First-principles data

PBEsol + Landauer transport gives the bcc W(110)/W(110) interface with 12.3 × 10¹⁴ Si atoms/cm² between the two sides (listed from the bottom up, close-packed rows parallel) (remark: the same calculation in r2SCAN missed its lab check on sharp joins of pure metals; an idealized interface) a specific resistance of 1.63 fΩ m², a mean electron reflection probability of 59.3 % and a Landauer conductance per area of 0.3627 ×10¹⁵ S/m².

LAK + Landauer transport gives the bcc Mo(110) / 3.5 O atoms per nm² / bcc W(110) junction (listed from the bottom up, strained by up to 0.3%, close-packed rows parallel) (remark: the same calculation in r2SCAN missed its lab check on sharp joins of pure metals; an idealized interface) a specific resistance of 0.745 fΩ m², a mean electron reflection probability (incident from the lower Mo) of 53.0 %, a mean electron reflection probability (incident from the upper W) of 25.1 % and a Landauer conductance per area of 0.5240 ×10¹⁵ S/m².

PBEsol + Landauer transport predicts that an hcp-Ru/rock-salt-TaN/hcp-Ru stack with (0001) electrodes and an 7-atomic-layer, N-terminated TaN(111) barrier (listed from the bottom up, matched at 4:3:4 surface cells, strained by up to 0.3%, each crystal's close-packed rows turned from the last one's by 30° then 30°) (remark: the same calculation in r2SCAN missed its lab check on sharp joins of pure metals; an idealized interface) has a specific resistance of 3.24 fΩ m², a mean electron reflection probability of 84.3 % and a Landauer conductance per area of 0.2601 ×10¹⁵ S/m².

LAK + Landauer transport predicts that the Σ17 (410)[001] symmetric tilt grain boundary in bcc Nb (remark: the same calculation in r2SCAN missed its lab check; may depend on the cell's size) has a specific resistance of 0.561 fΩ m², a mean electron reflection probability of 51.6 % and a Landauer conductance per area of 0.9207 ×10¹⁵ S/m².

LAK + Landauer transport predicts that the Σ35 (513)[11-2] symmetric tilt grain boundary in fluorite NiSi2 (remark: the same calculation in r2SCAN missed its lab check on pure metals' clean boundaries; a lower structure may exist) has a specific resistance of 4.21 fΩ m², a mean electron reflection probability of 68.8 % and a Landauer conductance per area of 0.1636 ×10¹⁵ S/m².

r2SCAN + Landauer transport gives the bcc Mo(110) / MnP-type PdSi(010) junction (listed from the bottom up, matched at 15:3 surface cells, strained by up to 2.6%, each crystal's close-packed rows turned from the last one's by 2°) (remark: this method missed its lab check on sharp joins of pure metals; an idealized interface; may not be converged) a specific resistance of 2.54 fΩ m², a mean electron reflection probability (incident from the lower Mo) of 78.5 %, a mean electron reflection probability (incident from the upper PdSi) of 50.0 % and a Landauer conductance per area of 0.2528 ×10¹⁵ S/m².

r2SCAN + Landauer transport predicts that the Σ11 (441)/(-2-25)[1-10] asymmetric tilt grain boundary in fcc Au (remark: this method missed its lab check; a lower structure may exist; may depend on the cell's size) has a specific resistance of 0.195 fΩ m², a mean electron reflection probability (incident from the (441) grain) of 15.7 %, a mean electron reflection probability (incident from the (-2-25) grain) of 13.7 % and a Landauer conductance per area of 0.7538 ×10¹⁵ S/m².

PBEsol + Landauer transport gives the fcc Ir(111)/N (6.9 atoms/nm²)/fcc Ir(111) interface (listed from the bottom up, close-packed rows parallel, the two leads aligned) (remark: the same calculation in r2SCAN missed its lab check on sharp joins of pure metals; an idealized interface) a specific resistance of 0.611 fΩ m², a mean electron reflection probability of 53.7 % and a Landauer conductance per area of 0.8779 ×10¹⁵ S/m².